Computed values

cubic CdGeMg in F-43m, +2.25% uniaxial strain along [111]; DFT-LDA; calculated energy gap 0.00 eV
hexagonal La2O6ScY in P-6m2; MS2; me* 0.54 m0
K2PdMg2Cl8 in C2/m; GGA-PBEsol; density 2.722 g/cm³; mean nearest-neighbour (NN) spacing 2.438 Å; length of lattice vector a 11.42 Å; b 6.548 Å; c-axis length 8.778 Å; β (conventional cell) 106.2 degrees
NiVO4 in P2/c, -0.75% uniaxial strain along [010]; GGA-PBEsol; N(E) within ~0.4 eV of EF 0.439 states/eV per atom; degree of spin polarisation around EF 33.43 %; maximum spin magnetic moment on a single atom 0.588 Bohr magnetons; E_strain 0.403 meV per atom; stress along the uniaxial loading direction (positive for tension) -1.782 GPa
monoclinic MnSe4Ta2 in C2/m, spins 120° spiral; GGA-PBEsol; total magnetic moment per atom 0.00 μ_B/atom
ZrPb2 in Fddd; GGA-PBEsol; V/N 26.3 Å^3/atom
tetragonal FePd2Ti in I4/mmm; PET-OMat-S (machine-learned potential); Hill-averaged shear modulus GH 69.56 GPa; E_VRH 175.9 GPa; C11 171.2 GPa; C12 118.4 GPa; C13 81.93 GPa; C33 213.0 GPa
cubic Cu4N12OSb6 in I-43m; PBEsol+DMFT; maximum long-time d-shell magnetic moment in the paramagnetic phase 0.916 Bohr magnetons; maximum instantaneous local moment of a d shell 0.975 Bohr magnetons